First-principles data

DFT (LDA) predicts that AlInN2 (space group R3m, rhombohedral) has a formation energy per atom of -0.9 eV per atom.
DFT (PBEsol) predicts that F3IK4 (space group Pm-3m, cubic) has a formation energy per atom of -2.2 eV per atom.